Simulation summary

HSE06 run on Ag2ZnGeSeS3 (Cm) finished: calculated band gap = 1.4 eV
HSE06 with spin-orbit coupling where it matters, at 300 K run on chalcopyrite copper aluminum selenide finished: density-of-states mass of the holes in HSE06 = 0.76 mₑ
r²SCAN+rVV10 run on orthorhombic Y2TeS2 (Immm) finished: energy of formation = -2.2 eV/atom
HSE06 run on Cs2NaVO4 (P21/m) finished: calculated least direct gap = 5.68 eV, calculated band gap with spin-orbit coupling = 5.58 eV
DD-r²SCANH run on monoclinic Sc2Ti2O7 (C2/m) finished: excess of the least direct gap over the band gap by DD-r2SCANH = 0.13 eV
HSE06 run on half-Heusler TbNiSb (F-43m) (remark: 4f levels left out) finished: calculated band gap = 0.5 eV
rev-vdW-DF2 run on orthorhombic N2O (dinitrogen monoxide) (Pnma) finished: volume = 16 Å³/atom
r2SCAN run on MnFe6Si (Cmmm) finished: volume = 12 Å³/atom
r2SCAN run on orthorhombic Sr2ZnAl (Amm2) finished: calculated band gap = 0.0 eV
r²SCAN+rVV10 run on monoclinic Nb2PtTe6 (C2/m) finished: bulk modulus = 33 GPa
PBEsol run on tetragonal La3Cr2N6 (I4/mmm) finished: density = 7.01 g/cm³, energy above competing phases = 47 meV/atom, states at Fermi level = 0.40 per eV per atom
optB86b-vdW run on orthorhombic LiCaP (Pnma) finished: energy of formation = -1.1 eV/atom
r2SCAN run on tetragonal Zr2CuAl5 (I4/mmm) finished: shear modulus = 87 GPa, Young's modulus = 209 GPa
a search for surface states (r²SCAN) run on double perovskite Sr2YSbO6, face: (1 0 -1) finished: calculated part of the gap that surface states fill = 1.97 eV, calculated reach of filled surface states into the gap = 0.59 eV, calculated reach of empty surface states into the gap = 1.38 eV
r2SCAN run on trigonal ErNiGeH (P-3m1) finished: volume = 14 Å³/atom
HSE06 run on rhombohedral TlNdS2 (R-3m) (remark: 4f levels left out) finished: calculated band gap = 2.2 eV
a search for hops corrected in HSE06 (with a learned potential, which alone relaxed some or all structures) run on rhombohedral CrMoF6 (R-3) (remark: here with no correction for the supercell's size) finished: migration barrier for F by vacancies along the easiest path, by HSE06 = 0.925 eV
r²SCAN+rVV10 run on monoclinic GeAsTe3 (P21/m) finished: energy of formation = 0.0 eV/atom
PBEsol run on spiroffite-type Co2Te3O8 finished: shear modulus = 31 GPa, Young's modulus = 79 GPa
r2SCAN run on rhombohedral Fe2Co4GaSi(11-20) (R-3m) finished: adsorption energy of OH by r2SCAN = -0.79 eV, adsorption energy of Cl by r2SCAN = -1.81 eV, adsorption energy of Cl less that of OH by r2SCAN = -1.021 eV
r2SCAN run on cubic Zr3Zn2O (P4132) finished: energy of formation = -1.1 eV/atom
r2SCAN run on trigonal Fe5Si (P-3m1) finished: largest atomic moment = 2.73 μB, magnetisation = 2.11 T, size of the spin polarisation at Fermi level = 48 %, lead of parallel spins over the best other order = 52 meV per magnetic atom
r2SCAN run on LaSc2Si4 (Immm) finished: net moment = 0.0 μB/atom
r2SCAN run on cubic Cu3IO4 (Fm-3m) finished: calculated band gap = 0.6 eV
r2SCAN run on triclinic Y7NbSi8O28 (P1) (remark: the magnetic order is undecided) finished: largest atomic moment = 1.02 μB, magnetisation = 0.04 T, lead of parallel spins over the best other order = 0.0 meV per magnetic atom
r2SCAN run on monoclinic Ni7Ir3(11-2) (C2/m) finished: adsorption energy of H by r2SCAN = -0.60 eV, adsorption energy of CO by r2SCAN = -2.381 eV, adsorption energy of H less that of CO by r2SCAN = 1.78 eV
r²SCAN+rVV10, Reuss's bound at 300 K run on palmierite-type barium orthovanadate finished: Reuss bulk modulus at 300 K by r2SCAN = 77.3 GPa
r2SCAN run on Nb5Mo5Si6 (Cm), (010) surface finished: surface energy = 2.4 J/m2
r2SCAN run on monoclinic Pd4AuB(10-1) (C2/m) finished: adsorption energy of whole H2S in r2SCAN = -0.89 eV
r²SCAN+rVV10 run on tetragonal SrCuTeF (P4/nmm) finished: net moment = 0.0 μB/atom
r2SCAN run on rhombohedral lanthanum aluminum oxide (remark: no self-trapped carrier was found) finished: electron self-trapping energy = 0.00 eV
r2SCAN run on Ni12Pt3Al (P4/mmm) finished: bulk modulus = 215 GPa